compound & space group & system & functional & remark & result \\
\hline
hexagonal Co1 Fe1 (11$\bar{2}$0) & #187 & film thickness 5.0 Å & DFT-r2SCAN & doubtful & spin polarisation near the Fermi level -54.14 % \\
TiTa2NbC4 & R3m & - & DFT-PBE & - & bulk modulus 297 GPa \\
layered perovskite KLaTiO$_{4}$ (100) & - & film thickness 7.6 Å & DFT-PBEsol & - & surface energy 0.84 J/m² \\
Ga3PAsSb & P3m1 & - & DFT-PBE & - & lowest optical phonon at the zone centre (negative if imaginary) 42.93 cm⁻¹ \\
triclinic Ge5 Si5 Sn2 & #1 & neutral Si-on-Sn antisite (site 2 of 2), supercell of 36 atoms & DFT-PBE & - & theoretical gap between filled and empty levels 0.181 eV \\
rhombohedral C2 Hf1 Si1 (11$\bar{2}$0) & #160 & film thickness 11.5 Å & HSE06@PBE & - & ionization energy 4.00 eV \\
wurtzite InSb & P63mc & (11-20) surface, 9.2 Å film & PET-OMAD-S (machine-learned potential) & - & surface energy 0.38 J/m² \\
Li4Ga4Al2SnGe & Cm & - & DFT-PBEsol & - & density of states within about 0.4 eV of the Fermi level 0.273 states/eV per atom; energy of mixing from Li2Ga2AlGe and Li2Ga2AlSn in the P1 structure 3.037 meV/atom \\